Computed values

the gas-phase dissociative electron attachment e⁻ + SeHF → SeH + F⁻ | PBE0-D3(BJ)//ωB97X-D3(BJ) (remark: not checked against measurements) | thermodynamic threshold energy at 0 K: -0.02 eV
gas-phase ion-pair formation e⁻ + WO2(OMe) → WO2⁻ + OCH3⁺ (rearranged) + e⁻ | PBE0-D3(BJ)//ωB97X-D3(BJ) (remark: not checked against measurements) | thermodynamic threshold energy at 0 K: 10.08 eV
gas-phase ion-pair dissociation e⁻ + ZrF(NH2) → Zr(NH2)⁺ + F⁻ + e⁻ | ωB97M-V//ωB97X-D3(BJ) (remark: not checked against measurements; a ground state's spin is unsure) | thermodynamic threshold energy at 0 K: 9.32 eV
Cl⁻ production by DEA to gas-phase RhCl(PF3)2 with Rh(PF3)2 as the neutral fragment | PBE0-D3(BJ)//ωB97X-D3(BJ) (remark: not checked against measurements) | thermodynamic threshold energy at 0 K: 0.13 eV
gas-phase dissociative electron attachment e⁻ + Hthd → (CH3)3CCCHC(O)C(CH3)3 + OH⁻, parent molecule: 2,2,6,6-tetramethyl-3,5-heptanedione (enol) | r2SCAN-D4//ωB97X-D3(BJ) (remark: not checked against measurements) | thermodynamic threshold energy at 0 K: 3.40 eV
gas-phase dissociative ionization e⁻ + Al(MeCp) → Al⁺ + MeCp + 2 e⁻ | ωB97M-V//ωB97X-D3(BJ) (remark: not checked against measurements) | thermodynamic threshold energy at 0 K: 9.66 eV
gas-phase dissociative electron attachment e⁻ + BBr3(PMe3) → BBr2(PMe3) + Br⁻ | ωB97M-V//ωB97X-D3(BJ) (remark: not checked against measurements) | thermodynamic threshold energy at 0 K: 0.68 eV
the gas-phase dissociative electron attachment e⁻ + HfCl3(NCO) → HfCl3 + NCO⁻ | PBE0-D3(BJ)//ωB97X-D3(BJ) (remark: not checked against measurements) | thermodynamic threshold energy at 0 K: 1.99 eV
the gas-phase dissociative ionization e⁻ + WF5(OSiMe3) → WF4(OSiMe3) + F⁺ + 2 e⁻ | r2SCAN-D4//ωB97X-D3(BJ) (remark: not checked against measurements) | thermodynamic threshold energy at 0 K: 22.93 eV
gas-phase dissociative ionization e⁻ + PH2(NHMe) → PH2 + NHMe⁺ (rearranged) + 2 e⁻ | r2SCAN-D4//ωB97X-D3(BJ) (remark: not checked against measurements) | thermodynamic threshold energy at 0 K: 8.95 eV
the gas-phase dissociative ionization e⁻ + SiHClI → SiHI + Cl⁺ + 2 e⁻ | PBE0-D3(BJ)//ωB97X-D3(BJ) (remark: not checked against measurements) | thermodynamic threshold energy at 0 K: 16.45 eV
gas-phase DEA pathway of Nb(SH)3 with Nb(SH)2⁻ as the ionic fragment and SH as the neutral fragment | r2SCAN-D4//ωB97X-D3(BJ) (remark: not checked against measurements; a ground state's spin is unsure; the neutral has a lower form) | thermodynamic threshold energy at 0 K: 2.11 eV
the gas-phase dissociative ionization e⁻ + ZrBr4 → ZrBr3 + Br⁺ + 2 e⁻ | PBE0-D3(BJ)//ωB97X-D3(BJ) (remark: not checked against measurements) | thermodynamic threshold energy at 0 K: 15.95 eV
gas-phase dissociative ionization e⁻ + PtMe3(OH) → PtMe2(OH)⁺ + CH3 + 2 e⁻ | ωB97M-V//ωB97X-D3(BJ) (remark: not checked against measurements) | thermodynamic threshold energy at 0 K: 9.97 eV
gas-phase dissociative electron attachment e⁻ + Si(vinyl)F → Si(vinyl)⁻ + F | B2GP-PLYP-D3(BJ)//ωB97X-D3(BJ) (remark: not checked against measurements) | thermodynamic threshold energy at 0 K: 5.23 eV
gas-phase ion-pair dissociation e⁻ + Si(SiCl3)Cl2 → Si(SiCl3)Cl⁺ + Cl⁻ + e⁻ | PBE0-D3(BJ)//ωB97X-D3(BJ) (remark: not checked against measurements) | thermodynamic threshold energy at 0 K: 8.44 eV
H⁻ production by DEA to gas-phase BHCl with BCl as the neutral fragment | r2SCAN-D4//ωB97X-D3(BJ) (remark: not checked against measurements) | thermodynamic threshold energy at 0 K: 2.33 eV
gas-phase dissociative electron attachment e⁻ + GaMe2Br → GaMeBr + CH3⁻ | ωB97M-V//ωB97X-D3(BJ) (remark: not checked against measurements) | thermodynamic threshold energy at 0 K: 3.12 eV
the gas-phase dissociative ionization e⁻ + nPrCHO → CH2CH2CHO + CH3⁺ + 2 e⁻, parent molecule: butanal | ωB97M-V//ωB97X-D3(BJ) | thermodynamic threshold energy at 0 K: 13.52 eV
Cl⁻ production by DEA to gas-phase MoH2Cl with MoH2 as the neutral fragment | CCSD(T)//ωB97X-D3(BJ) (remark: not checked against measurements) | thermodynamic threshold energy at 0 K: 0.39 eV
gas-phase ion-pair process e + HOCH2CH2OH → CH2OH⁺ + CH2OH⁻ + e, parent molecule: ethylene glycol | r2SCAN-D4//ωB97X-D3(BJ) (remark: not checked against measurements) | thermodynamic threshold energy at 0 K: 11.40 eV
reaction FeI(CO)(g) + e⁻ → FeI⁺(g) + CO(g) + 2e⁻ | r2SCAN-D4//ωB97X-D3(BJ) (remark: not checked against measurements) | thermodynamic threshold energy at 0 K: 9.80 eV
gas-phase ion-pair formation e⁻ + GaMeBr2 → GaMeBr⁺ + Br⁻ + e⁻ | B2GP-PLYP-D3(BJ)//ωB97X-D3(BJ) (remark: not checked against measurements) | thermodynamic threshold energy at 0 K: 7.37 eV
gas-phase ion-pair formation e⁻ + AlH2(OSiMe3) → AlH(OSiMe3)⁺ (rearranged) + H⁻ + e⁻ | ωB97M-V//ωB97X-D3(BJ) (remark: not checked against measurements) | thermodynamic threshold energy at 0 K: 9.20 eV
gas-phase reaction e + SiH(CF3) → CF3⁺ + SiH + 2e | r2SCAN-D4//ωB97X-D3(BJ) (remark: not checked against measurements) | thermodynamic threshold energy at 0 K: 11.90 eV
gas-phase ion-pair formation e⁻ + Hnacnac → CH3NHC(CH2)CHC(CH3)NCH3⁺ (rearranged) + H⁻ + e⁻, parent molecule: N,N'-dimethyl-2,4-pentanediimine (enamine) | ωB97M-V//ωB97X-D3(BJ) (remark: not checked against measurements) | thermodynamic threshold energy at 0 K: 9.52 eV
gas-phase ion-pair formation e⁻ + iPr → C3H6⁺ + H⁻ + e⁻, parent molecule: isopropyl radical | CCSD(T)//ωB97X-D3(BJ) (remark: not checked against measurements) | thermodynamic threshold energy at 0 K: 10.47 eV
gas-phase ion-pair dissociation e⁻ + GeO2 → GeO⁺ + O⁻ + e⁻ | CCSD(T)//ωB97X-D3(BJ) (remark: not checked against measurements) | thermodynamic threshold energy at 0 K: 12.64 eV
F⁻ production by DEA to gas-phase SbHF with SbH as the neutral fragment | CCSD(T)//ωB97X-D3(BJ) (remark: not checked against measurements) | thermodynamic threshold energy at 0 K: 0.85 eV
RhH(g) + e⁻ → Rh⁻(g) + H(g) | PBE0-D3(BJ)//ωB97X-D3(BJ) (remark: not checked against measurements; an atom's spin-orbit lowering may be too small) | thermodynamic threshold energy at 0 K: 1.89 eV
gas-phase dissociative ionization e⁻ + Si(vinyl)F2 → Si(vinyl)F⁺ + F + 2 e⁻ | B2GP-PLYP-D3(BJ)//ωB97X-D3(BJ) (remark: not checked against measurements) | thermodynamic threshold energy at 0 K: 13.68 eV
I⁻ production by DEA to gas-phase GaOI with GaO as the neutral fragment | B2GP-PLYP-D3(BJ)//ωB97X-D3(BJ) (remark: not checked against measurements) | thermodynamic threshold energy at 0 K: -0.08 eV